Calculations on ZrTiS2Se2 (P3m1) (-2% biaxial strain in the (0001) plane) with PBE+D3(BJ) yield a lowest zone-center optical phonon frequency (negative if imaginary) of 36.97 cm-1.